Experimentally, PbO (tetragonal, P4/nmm) at ambient pressure has a band gap of 1.9 eV (indirect).
Task: estimate the HSE result for PbO (Pnma) (at 2 GPa).
Answer: calculated VBM–CBM gap 2.42 eV

Task: estimate the PBEsol+DMFT result for VNaCl3 (P63/mmc, no. 194) (remark: not the ground state).
Answer: calculated VBM–CBM gap 2.73 eV

Task: estimate the r2SCANh result for ZnMg3RbPAs2 (Pmm2, no. 25).
Answer: calculated VBM–CBM gap 2.02 eV

Q: What does DD-r2SCANH+SOC give for CuRbCs4O2Te (P4/mmm, no. 123) (on the lattice of Cs4RbCuO2Se)?
A: The calculated VBM–CBM gap is 3.12 eV.

Q: What does r2SCAN+D3(BJ)-ATM give for In2Ti2N (R-3m, no. 166)?
A: The calculated VBM–CBM gap is 0.00 eV.

Task: estimate the LDA result for ordered Hf0.5Ti0.5NiW (Imm2, no. 44).
Answer: calculated VBM–CBM gap 0.00 eV

As measured, unstrained HfSe3 (ZrSe3 type, P21/m) has an optical gap of 1.02 eV (diffuse reflectance spectroscopy).
Q: What does HSE06+D3(BJ) give for HfSe3 (hafnium triselenide) (P21/m, no. 11) (+0.75% shear strain between [100] and [010])?
A: The calculated VBM–CBM gap is 0.59 eV.

Task: estimate the HSE result for CuPtY2 (Fm-3m, no. 225).
Answer: calculated VBM–CBM gap 0.00 eV